Calculations on ordered Ba0.5Sr0.5Sc2O4 in P1, triclinic with PBEsol (remark: doubtful) yield a reciprocal of the direction-averaged inverse hole effective mass of 3.544 m_e.